Calculated properties

Calculations on K2NaNpCl6 [P2_1/c] with r²SCAN+U yield a mean Bader effective charge QB of K of 0.88 e, a mean Bader effective charge QB of Na of 0.89 e, a mean Bader effective charge QB of Np of 2.10 e and a mean Bader effective charge QB of Cl of -0.79 e.
Calculations on CaMnO2 [P2_1/m] with r²SCAN+U yield a mean Bader effective charge QB of Ca of 1.51 e, a mean Bader effective charge QB of Mn of 1.47 e and a mean Bader effective charge QB of O of -1.49 e.
Calculations on Cs2ZnTe2 [Ibam] with r²SCAN+SOC yield a spin-orbit-induced spin splitting in the valence band of 0.00 meV, a k-linear spin-splitting coefficient of the valence band of 0.00 eV Å, a SOC-induced conduction-band spin splitting of 0.00 meV and a spin-splitting coefficient αCB of 0.00 eV Å.
Calculations on Cs3NaCr2Cl9 [P-3m1] with r²SCAN+U+rVV10 yield an atomic volume of 26.1 A^3/atom.
Calculations on Sc4Co2Ag [R-3m] with r2SCAN meta-GGA yield a mean Sc Bader volume of 12.6 Å3, a mean Co Bader volume of 27.1 Å3 and a mean Ag Bader volume of 23.9 Å3.
With HSE06 hybrid DFT, we obtain for Li8Bi2PdO10 [C2/m] a calculated direct band gap of 2.65 eV, a calculated band gap with SOC of 2.56 eV and a calculated minimum direct band gap with spin-orbit coupling of 2.65 eV.
Calculations on BaVO2(SeO3)F [Pbca] with r2SCAN meta-GGA yield a nearest-neighbour V–O distance of 1.63 Å, a nearest-neighbour Se–O distance of 1.66 Å, a nearest-neighbour V–F distance of 2.02 Å and a nearest-neighbour Ba–F distance of 2.63 Å.
With HSE06 hybrid DFT, we obtain for La3InTe2 [Immm] a calculated band gap with SOC of 0.00 eV.